Computed values

Task: estimate the r²SCAN+rVV10 result for C$_{10}$H$_{30}$N$_{4}$NiO$_{6}$ (P$\bar{1}$, triclinic).
Answer: mean Bader charge on nitrogen atoms -1.13 e, mean Bader charge on hydrogen atoms 0.21 e, mean Bader charge on nickel atoms 1.24 e, mean Bader charge on carbon atoms 0.47 e and mean Bader charge on oxygen atoms -1.28 e